First-principles data

| crystal | symmetry | functional | undoped Seebeck coefficient at 900 K [μV/K] |
|---|---|---|---|
| Ga2Te2S | Imm2 | r²SCAN + SOC | -422 |